Compound; Symmetry; Theory; Result
SrSiTeO6; P-6c2; PBEsol; "C13 51.98 GPa; C33 144.3 GPa; C44 37.98 GPa; Poisson's ratio (Hill) 0.291; isotropic aggregate V_P 6.261 km/s; transverse sound velocity v_t of the polycrystalline aggregate 3.399 km/s"
Sc2SnAs; R-3m; PBEsol; "C13 59.27 GPa; C33 128.0 GPa; C44 53.30 GPa; free-carrier plasma energy averaged over all directions 3.564 eV; directionally averaged resistivity–mean free path product 21.12 10⁻¹⁶ Ω m²; resistivity–mean free path product in the basal plane 17.62 10⁻¹⁶ Ω m²"